Q: What does rVV10 give for HgInTeI (P3m1, No. 156)?
A: The bulk modulus is 23 GPa.

Q: What does DFT-PBEsol give for Ge2TiSiO8 (Pmmm, No. 47)?
A: The bulk modulus is 248 GPa.

Q: What does DFT-PBEsol give for La3Au2 (I4/mmm, No. 139)?
A: The bulk modulus is 48 GPa.

Task: estimate the DFT-r2SCAN result for WTiSiC3 (P3m1, No. 156).
Answer: bulk modulus 211 GPa